Compound  Case  Functional  Remark  log10 of the pre-exponential factor for the reaction from the adsorbed state in s⁻¹ at 250 °C  log10[k(250 °C)/s⁻¹] for the adsorbed precursor state reacting
amorphous HfO2 surface bearing 6.7 OH groups per nm²  reaction C3H9Si* + H2O → C3H10OSi + H* at a full inhibitor layer of methoxytrimethylsilane (bound by SiMe3(OMe) + H* → SiC3H9* + CH4O; 2.5 per nm²), A = 1.19 nm², P = 10 Pa  transition-state theory on r2SCAN+rVV10  this method missed its lab check on layers' densities and losses; one patch of a glass that a learned potential made; with estimated vibrations  12.4  -7.5